formula, space group, case, theory, remark, surface energy [J/m2]
Ru2AlSi(110) surface, P4/mmm, 6.2 Å slab, PET-OMAD-S (machine-learned potential), -, 2.24
FrCdP(100) surface, P4/nmm, 20.2 Å slab, mBEEF, doubtful: it includes the strain energy of another functional's geometry, 0.34
Sc2CrF8(110) surface, C2/m, 10.2 Å slab, PET-OMat-S (machine-learned potential), -, 0.53
Cd3Zn2SeTe4(11-20) surface, R3m, 4.4 Å slab, r2SCAN, -, 0.23
LaScPd2(110) surface, P4/mmm, 9.5 Å slab, r2SCAN, -, 0.90
TiTaMo3(010) surface, Fmm2, 9.1 Å slab, EAM (force field), -, 1.99
Pb3SnS4(010) surface, P21/m, 4.1 Å slab, PBEsol, -, 0.24
Y2RhZn6(11-20) surface, P-3m1, 8.4 Å slab, HSE12s, doubtful: it includes the strain energy of another functional's geometry, 1.18